DFT results

Task: estimate the HSE06 result for cubic strontium difluoride in Fm-3m (at 8 GPa).
Answer: calculated direct gap Eg,dir 9.493 eV